With DFT (r2SCAN), we obtain for CaAgGa (C2/m) an absorptive part of the interband relative permittivity at 0.5 eV of 50, an absorptive part of the interband relative permittivity at 0.75 eV of 39, an absorptive part of the interband relative permittivity at 1 eV of 33, an absorptive part of the interband relative permittivity at 1.25 eV of 26, an absorptive part of the interband relative permittivity at 1.5 eV of 20 and an absorptive part of the interband relative permittivity at 2 eV of 19.

With DFT (r2SCAN), we obtain for TiAuZnAl (Pmmm) an absorptive part of the interband relative permittivity at 0.5 eV of 57, an absorptive part of the interband relative permittivity at 0.75 eV of 50, an absorptive part of the interband relative permittivity at 1 eV of 36, an absorptive part of the interband relative permittivity at 1.25 eV of 28, an absorptive part of the interband relative permittivity at 1.5 eV of 23 and an absorptive part of the interband relative permittivity at 2 eV of 15.

With DFT (r2SCAN), we obtain for monoclinic La3Ru2Ga3 (C2/m) an absorptive part of the interband relative permittivity at 0.5 eV of 65, an absorptive part of the interband relative permittivity at 0.75 eV of 49, an absorptive part of the interband relative permittivity at 1 eV of 39, an absorptive part of the interband relative permittivity at 1.25 eV of 30, an absorptive part of the interband relative permittivity at 1.5 eV of 24 and an absorptive part of the interband relative permittivity at 2 eV of 22.

With DFT (r2SCAN), we obtain for Sr2Pd3AuGa4 (P-4m2) an absorptive part of the interband relative permittivity at 3 eV of 4.2 and an absorptive part of the interband relative permittivity at 5 eV of 4.4.

With DFT (r2SCAN), we obtain for orthorhombic PdCuZn3 (Pnma) an absorptive part of the interband relative permittivity at 3 eV of 9.6 and an absorptive part of the interband relative permittivity at 5 eV of 6.1.

Calculations on tetragonal VRh4Zn2In (P4/mmm) with DFT (r2SCAN) yield an absorptive part of the interband relative permittivity at 3 eV of 20 and an absorptive part of the interband relative permittivity at 5 eV of 6.8.

With DFT (r2SCAN), we obtain for cubic PrTl (Pm-3m) an absorptive part of the interband relative permittivity at 0.5 eV of 23, an absorptive part of the interband relative permittivity at 0.75 eV of 36, an absorptive part of the interband relative permittivity at 1 eV of 50, an absorptive part of the interband relative permittivity at 1.25 eV of 45, an absorptive part of the interband relative permittivity at 1.5 eV of 34 and an absorptive part of the interband relative permittivity at 2 eV of 25.

Calculations on CrNi6Ir (I4/mmm) with DFT (r2SCAN) yield an absorptive part of the interband relative permittivity at 0.5 eV of 131, an absorptive part of the interband relative permittivity at 0.75 eV of 79, an absorptive part of the interband relative permittivity at 1 eV of 55, an absorptive part of the interband relative permittivity at 1.25 eV of 50, an absorptive part of the interband relative permittivity at 1.5 eV of 39 and an absorptive part of the interband relative permittivity at 2 eV of 30.

With DFT (r2SCAN), we obtain for orthorhombic Zr3Ir (Cmcm) an absorptive part of the interband relative permittivity at 3 eV of 15 and an absorptive part of the interband relative permittivity at 5 eV of 11.

With r²SCAN+rVV10, we obtain for tetragonal PaOTe (P4/nmm) an absorptive part of the interband relative permittivity at 0.5 eV of 26, an absorptive part of the interband relative permittivity at 0.75 eV of 11, an absorptive part of the interband relative permittivity at 1 eV of 5.2, an absorptive part of the interband relative permittivity at 1.25 eV of 4.6, an absorptive part of the interband relative permittivity at 1.5 eV of 5.7 and an absorptive part of the interband relative permittivity at 2 eV of 6.4.

Calculations on Pt2GaSn (P-6m2) with DFT (r2SCAN) yield an absorptive part of the interband relative permittivity at 3 eV of 9.8 and an absorptive part of the interband relative permittivity at 5 eV of 9.6.

Calculations on YCuGe2 (P21/m) with DFT (r2SCAN) yield an absorptive part of the interband relative permittivity at 3 eV of 17 and an absorptive part of the interband relative permittivity at 5 eV of 9.6.

With DFT (r2SCAN), we obtain for cubic MnRhIrAl (F-43m) an absorptive part of the interband relative permittivity at 0.5 eV of 29, an absorptive part of the interband relative permittivity at 0.75 eV of 28, an absorptive part of the interband relative permittivity at 1 eV of 26, an absorptive part of the interband relative permittivity at 1.25 eV of 22, an absorptive part of the interband relative permittivity at 1.5 eV of 22 and an absorptive part of the interband relative permittivity at 2 eV of 20.

With DFT (r2SCAN), we obtain for cubic CoGe2 (Fm-3m) an absorptive part of the interband relative permittivity at 3 eV of 8.3 and an absorptive part of the interband relative permittivity at 5 eV of 24.

With DFT (r2SCAN), we obtain for tetragonal Cu2ZnMnS4 (I-42m) an absorptive part of the interband relative permittivity at 0.5 eV of 57, an absorptive part of the interband relative permittivity at 0.75 eV of 14, an absorptive part of the interband relative permittivity at 1 eV of 4.7, an absorptive part of the interband relative permittivity at 1.25 eV of 2.2, an absorptive part of the interband relative permittivity at 1.5 eV of 1.1 and an absorptive part of the interband relative permittivity at 2 eV of 0.53.

With r²SCAN+rVV10, we obtain for tetragonal Ba2PdAu3Sb4 (P-4m2) an absorptive part of the interband relative permittivity at 3 eV of 11 and an absorptive part of the interband relative permittivity at 5 eV of 7.5.

Calculations on Ba3Mg2Ag4 (C2/m) with DFT (r2SCAN) yield an absorptive part of the interband relative permittivity at 0.5 eV of 68, an absorptive part of the interband relative permittivity at 0.75 eV of 43, an absorptive part of the interband relative permittivity at 1 eV of 34, an absorptive part of the interband relative permittivity at 1.25 eV of 26, an absorptive part of the interband relative permittivity at 1.5 eV of 17 and an absorptive part of the interband relative permittivity at 2 eV of 9.9.

With DFT (r2SCAN), we obtain for tetragonal CaIrPN (P4/nmm) an absorptive part of the interband relative permittivity at 3 eV of 3.1 and an absorptive part of the interband relative permittivity at 5 eV of 8.0.

Calculations on Ni2BiAs (Pbcm) with DFT (r2SCAN) yield an absorptive part of the interband relative permittivity at 0.5 eV of 122, an absorptive part of the interband relative permittivity at 0.75 eV of 60, an absorptive part of the interband relative permittivity at 1 eV of 44, an absorptive part of the interband relative permittivity at 1.25 eV of 31, an absorptive part of the interband relative permittivity at 1.5 eV of 22 and an absorptive part of the interband relative permittivity at 2 eV of 15.

Calculations on ErPt4In (F-43m) with DFT (r2SCAN) yield an absorptive part of the interband relative permittivity at 3 eV of 16 and an absorptive part of the interband relative permittivity at 5 eV of 7.5.

With DFT (r2SCAN), we obtain for cubic MgCr4S8 (F-43m) an absorptive part of the interband relative permittivity at 0.5 eV of 23, an absorptive part of the interband relative permittivity at 0.75 eV of 13, an absorptive part of the interband relative permittivity at 1 eV of 6.4, an absorptive part of the interband relative permittivity at 1.25 eV of 4.1, an absorptive part of the interband relative permittivity at 1.5 eV of 4.8 and an absorptive part of the interband relative permittivity at 2 eV of 3.6.

With DFT (r2SCAN), we obtain for orthorhombic CoRuAlSi (Pmmm) an absorptive part of the interband relative permittivity at 0.5 eV of 21, an absorptive part of the interband relative permittivity at 0.75 eV of 21, an absorptive part of the interband relative permittivity at 1 eV of 24, an absorptive part of the interband relative permittivity at 1.25 eV of 21, an absorptive part of the interband relative permittivity at 1.5 eV of 16 and an absorptive part of the interband relative permittivity at 2 eV of 17.

Calculations on tetragonal Mg2Ru2As (P4/mbm) with DFT (r2SCAN) yield an absorptive part of the interband relative permittivity at 3 eV of 15 and an absorptive part of the interband relative permittivity at 5 eV of 7.7.

With DFT (r2SCAN), we obtain for orthorhombic PaSc2Fe2 (Immm) an absorptive part of the interband relative permittivity at 3 eV of 22 and an absorptive part of the interband relative permittivity at 5 eV of 9.6.

Calculations on orthorhombic Ti2Rh5Si (Pbam) with DFT (r2SCAN) yield an absorptive part of the interband relative permittivity at 3 eV of 35 and an absorptive part of the interband relative permittivity at 5 eV of 9.8.

Calculations on Ca2Pt4CuAl3 (P-4m2) with DFT (r2SCAN) yield an absorptive part of the interband relative permittivity at 3 eV of 8.8 and an absorptive part of the interband relative permittivity at 5 eV of 5.9.

Calculations on rhombohedral Au4Al2Sn (R-3m) with DFT (r2SCAN) yield an absorptive part of the interband relative permittivity at 0.5 eV of 103, an absorptive part of the interband relative permittivity at 0.75 eV of 66, an absorptive part of the interband relative permittivity at 1 eV of 58, an absorptive part of the interband relative permittivity at 1.25 eV of 59, an absorptive part of the interband relative permittivity at 1.5 eV of 46 and an absorptive part of the interband relative permittivity at 2 eV of 25.

Calculations on monoclinic ordered PdSn0.25Si0.75 (Pm) with DFT (r2SCAN) yield an absorptive part of the interband relative permittivity at 3 eV of 14 and an absorptive part of the interband relative permittivity at 5 eV of 8.3.

Calculations on Au6Ga2Ge (C2/m) with DFT (r2SCAN) yield an absorptive part of the interband relative permittivity at 3 eV of 7.8 and an absorptive part of the interband relative permittivity at 5 eV of 5.2.

Calculations on cubic Sr2FeTiO6 (Fm-3m) with r²SCAN+U yield an absorptive part of the interband relative permittivity at 0.5 eV of 19, an absorptive part of the interband relative permittivity at 0.75 eV of 12, an absorptive part of the interband relative permittivity at 1 eV of 1.6, an absorptive part of the interband relative permittivity at 1.25 eV of 1.3, an absorptive part of the interband relative permittivity at 1.5 eV of 1.3 and an absorptive part of the interband relative permittivity at 2 eV of 0.78.

Calculations on Mg2Cu7Al12 (P-6) with DFT (r2SCAN) yield an absorptive part of the interband relative permittivity at 0.5 eV of 169, an absorptive part of the interband relative permittivity at 0.75 eV of 86, an absorptive part of the interband relative permittivity at 1 eV of 59, an absorptive part of the interband relative permittivity at 1.25 eV of 48, an absorptive part of the interband relative permittivity at 1.5 eV of 49 and an absorptive part of the interband relative permittivity at 2 eV of 29.

With DFT (r2SCAN), we obtain for cubic TiCo4Pt (F-43m) an absorptive part of the interband relative permittivity at 3 eV of 21 and an absorptive part of the interband relative permittivity at 5 eV of 8.2.